{"compound": "germanium-I", "system": "Ge interstitial, at the measured lattice, charge +1, spin 1/2, about Cs symmetry, nucleus: Ge with 4 Ge at 2.43 to 2.50 Å, 3.63 Å from the atom with the most spin", "method": "PBEsol on HSE06 geometries", "remark": "this charge is never the stable one; the isotropic part lacks core polarization", "isotropic ⁷³Ge hyperfine constant [MHz]": -22.3, "uniaxial part (A∥ − A_iso)/2 of the Ge-73 hyperfine tensor [MHz]": -2.82}